Simulation summary

Crystal	Space group	System	Functional	Remark	Result
Al4 C4 Th1	I4/m	holes	r2SCAN+SOC	The undoped crystal's own electrons and holes change the coefficient by 10 μV/K or more up to 10¹⁹ per cm³ at 300 K, up to 10²⁰ at 600 K and up to 10²⁰ at 900 K, and the second set's often at heavier doping and lower temperature too. Those values, of which some even have their sign reversed, hang on the gap, and on giving electrons and holes the same relaxation time. r2SCAN usually makes a gap too narrow. HSE06 gives these bands a gap of 0.35 eV	Seebeck coefficient at 300 K (doping 1e+18 per cm³) -86 μV/K; Seebeck coefficient at 300 K (doping 1e+19 per cm³) 233 μV/K; Seebeck coefficient at 300 K (doping 1e+20 per cm³) 173 μV/K; Seebeck coefficient at 300 K (doping 1e+21 per cm³) 67 μV/K
Ge1 O3 Sr1	Pm-3m	n-type carriers	HSE06+SOC	-	Seebeck coefficient at 300 K (doping 1e+18 per cm³) -289 μV/K; Seebeck coefficient at 300 K (doping 1e+19 per cm³) -117 μV/K; Seebeck coefficient at 300 K (doping 1e+20 per cm³) -30 μV/K
Ga1 La1 O5 Sr2	Fmmm	n-type carriers	HSE06+SOC	-	Seebeck coefficient at 300 K (doping 1e+18 per cm³) -611 μV/K; Seebeck coefficient at 300 K (doping 1e+19 per cm³) -414 μV/K; Seebeck coefficient at 300 K (doping 1e+20 per cm³) -233 μV/K; Seebeck coefficient at 300 K (doping 1e+21 per cm³) -78 μV/K
Al1 Mg1 Rh1 Ti1	F-43m	n-type carriers	r2SCAN+SOC	The undoped crystal's own electrons and holes change the coefficient by 10 μV/K or more up to 10¹⁸ per cm³ at 600 K and up to 10¹⁹ at 900 K, and the second set's often at heavier doping and lower temperature too. Those values, of which some even have their sign reversed, hang on the gap, and on giving electrons and holes the same relaxation time. HSE06 gives these bands a gap of 1.11 eV	Seebeck coefficient at 300 K (doping 1e+18 per cm³) -636 μV/K; Seebeck coefficient at 300 K (doping 1e+19 per cm³) -438 μV/K; Seebeck coefficient at 300 K (doping 1e+20 per cm³) -246 μV/K; Seebeck coefficient at 300 K (doping 1e+21 per cm³) -90 μV/K
O12 Pb4 Ti3 Zr1	I4mm	n-type carriers	r2SCAN+SOC	-	Seebeck coefficient at 300 K (doping 1e+18 per cm³) -616 μV/K; Seebeck coefficient at 300 K (doping 1e+19 per cm³) -418 μV/K; Seebeck coefficient at 300 K (doping 1e+20 per cm³) -220 μV/K; Seebeck coefficient at 300 K (doping 1e+21 per cm³) -50 μV/K
Ho1 O4 V1	I41/amd	holes	HSE06	-	Seebeck coefficient at 300 K (doping 1e+18 per cm³) 713 μV/K; Seebeck coefficient at 300 K (doping 1e+19 per cm³) 515 μV/K; Seebeck coefficient at 300 K (doping 1e+20 per cm³) 318 μV/K; Seebeck coefficient at 300 K (doping 1e+21 per cm³) 141 μV/K
Hf1 Mg1 N4 Sc2	P2/m	holes	HSE06+SOC	-	Seebeck coefficient at 300 K (doping 1e+18 per cm³) 468 μV/K; Seebeck coefficient at 300 K (doping 1e+19 per cm³) 279 μV/K; Seebeck coefficient at 300 K (doping 1e+20 per cm³) 133 μV/K; Seebeck coefficient at 300 K (doping 1e+21 per cm³) 46 μV/K
CaSeO3	P21/c	electrons	HSE06+SOC	-	Seebeck coefficient at 300 K (doping 1e+18 per cm³) -590 μV/K; Seebeck coefficient at 300 K (doping 1e+19 per cm³) -392 μV/K; Seebeck coefficient at 300 K (doping 1e+20 per cm³) -198 μV/K; Seebeck coefficient at 300 K (doping 1e+21 per cm³) -62 μV/K
ordered Cd0.5Zn0.5Te	P-4m2	holes	HSE06+SOC	-	Seebeck coefficient at 300 K (doping 1e+18 per cm³) 404 μV/K; Seebeck coefficient at 300 K (doping 1e+19 per cm³) 231 μV/K; Seebeck coefficient at 300 K (doping 1e+20 per cm³) 106 μV/K; Seebeck coefficient at 300 K (doping 1e+21 per cm³) 28 μV/K
Ag2SiSe3	P21/c	holes	HSE06+SOC	-	Seebeck coefficient at 300 K (doping 1e+18 per cm³) 592 μV/K; Seebeck coefficient at 300 K (doping 1e+19 per cm³) 395 μV/K; Seebeck coefficient at 300 K (doping 1e+20 per cm³) 209 μV/K; Seebeck coefficient at 300 K (doping 1e+21 per cm³) 67 μV/K
ZnSnF4	P-1	holes	HSE06+SOC	-	Seebeck coefficient at 300 K (doping 1e+18 per cm³) 619 μV/K; Seebeck coefficient at 300 K (doping 1e+19 per cm³) 421 μV/K; Seebeck coefficient at 300 K (doping 1e+20 per cm³) 226 μV/K; Seebeck coefficient at 300 K (doping 1e+21 per cm³) 57 μV/K
As4 Cd1 In2 Sn1	I-42m	holes	r2SCAN+SOC	The undoped crystal's own electrons and holes change the coefficient by 10 μV/K or more up to 10¹⁹ per cm³ at 300 K, up to 10¹⁹ at 600 K and up to 10²⁰ at 900 K, and the second set's often at heavier doping and lower temperature too. Those values, of which some even have their sign reversed, hang on the gap, and on giving electrons and holes the same relaxation time. r2SCAN usually makes a gap too narrow. HSE06 gives these bands a gap of 0.30 eV	Seebeck coefficient at 300 K (doping 1e+18 per cm³) 28 μV/K; Seebeck coefficient at 300 K (doping 1e+19 per cm³) 219 μV/K; Seebeck coefficient at 300 K (doping 1e+20 per cm³) 102 μV/K; Seebeck coefficient at 300 K (doping 1e+21 per cm³) 42 μV/K
CuInTeS	I212121	electrons	HSE06+SOC	-	Seebeck coefficient at 300 K (doping 1e+18 per cm³) -217 μV/K; Seebeck coefficient at 300 K (doping 1e+19 per cm³) -77 μV/K; Seebeck coefficient at 300 K (doping 1e+20 per cm³) -25 μV/K
Al1 Nb1 O4	P2/c	holes	HSE06+SOC	-	Seebeck coefficient at 300 K (doping 1e+18 per cm³) 689 μV/K; Seebeck coefficient at 300 K (doping 1e+19 per cm³) 491 μV/K; Seebeck coefficient at 300 K (doping 1e+20 per cm³) 298 μV/K; Seebeck coefficient at 300 K (doping 1e+21 per cm³) 128 μV/K
La2 O2 Se1	P-3m1	n-type carriers	HSE06+SOC	-	Seebeck coefficient at 300 K (doping 1e+18 per cm³) -521 μV/K; Seebeck coefficient at 300 K (doping 1e+19 per cm³) -325 μV/K; Seebeck coefficient at 300 K (doping 1e+20 per cm³) -148 μV/K; Seebeck coefficient at 300 K (doping 1e+21 per cm³) -59 μV/K
Ge3 O8 Zn2	P4332	n-type carriers	HSE06+SOC	-	Seebeck coefficient at 300 K (doping 1e+18 per cm³) -340 μV/K; Seebeck coefficient at 300 K (doping 1e+19 per cm³) -157 μV/K; Seebeck coefficient at 300 K (doping 1e+20 per cm³) -42 μV/K